When an extra K atom in amorphous TaC (relaxed from the largest voids, mean over sites) is calculated with r2SCAN (remark: a learned potential made the glass), the Bader charge of K at the saddle point of the lowest-barrier hop is 0.58 e, the Bader volume of K at the saddle point of the lowest-barrier hop is 14.0 Å³, the local magnetic moment of K at the transition state of the lowest-barrier jump is 0 Bohr magnetons and the first-neighbor distance of K at the saddle of the hop with the lowest activation energy is 2.50 Å.

We ran r2SCAN on K interstitial in a-HfSiO₄ (charge state +1, averaged over cells) (remark: a learned potential made the glass) and found that its Bader charge of K at the transition state of migration is 0.84 e, its M_tot at the migration TS is 0.0 Bohr magnetons, its nearest-neighbor distance of K at the transition state of migration is 2.37 Å and its E_strain(TS) of the amorphous host, migration is 1.25 eV.

When potassium diffusion by exchange with a vacancy in tungsten semicarbide [P3̄1m] (on the W sublattice, in a pair with one W vacancy) is calculated with r2SCAN, the net Bader charge of the K atom in the transition state is 0.58 e, the m_K at the TS is 0 Bohr magnetons, the V_rel (saddle point) is 7.9 Å³, the minimum K-C distance at the transition state is 2.34 Å and the minimum K-W distance at the transition state is 2.81 Å.